ScCo4Zn (F-43m) by r²SCAN => average QTAIM atomic volume of Sc 10.2 Å^3, average QTAIM atomic volume of Co 13.3 Å^3, average QTAIM atomic volume of Zn 13.8 Å^3
Ge5SbTe4 (I4/mmm) by r²SCAN+rVV10 => average QTAIM atomic volume of Ge 20.1 Å^3, average QTAIM atomic volume of Sb 28.8 Å^3, average QTAIM atomic volume of Te 31.5 Å^3
Sr5Ca3CoFe7O24 (Cm) by r²SCAN+U => average QTAIM atomic volume of Sr 14.8 Å^3, average QTAIM atomic volume of Ca 11.6 Å^3, average QTAIM atomic volume of Co 7.0 Å^3, average QTAIM atomic volume of Fe 6.6 Å^3, average QTAIM atomic volume of O 11.8 Å^3
InTiSe2 (P-6m2) by r²SCAN => average QTAIM atomic volume of In 30.5 Å^3, average QTAIM atomic volume of Ti 10.1 Å^3, average QTAIM atomic volume of Se 27.6 Å^3
Cu8Au2Si (C2/m) by r²SCAN => average QTAIM atomic volume of Cu 11.3 Å^3, average QTAIM atomic volume of Au 18.0 Å^3, average QTAIM atomic volume of Si 13.4 Å^3
Ir5Ga4Al (P4/mmm) by r²SCAN => average QTAIM atomic volume of Ir 18.9 Å^3, average QTAIM atomic volume of Ga 9.8 Å^3, average QTAIM atomic volume of Al 4.1 Å^3
C34H28CaN2O8P2 (C2) by r²SCAN+rVV10 => average QTAIM atomic volume of Ca 11.9 Å^3, average QTAIM atomic volume of C 11.1 Å^3, average QTAIM atomic volume of P 2.9 Å^3, average QTAIM atomic volume of O 16.4 Å^3, average QTAIM atomic volume of N 15.0 Å^3, average QTAIM atomic volume of H 6.9 Å^3
La2PdPtSn4 (Amm2) by r²SCAN => average QTAIM atomic volume of La 24.5 Å^3, average QTAIM atomic volume of Pd 22.7 Å^3, average QTAIM atomic volume of Pt 26.4 Å^3, average QTAIM atomic volume of Sn 26.2 Å^3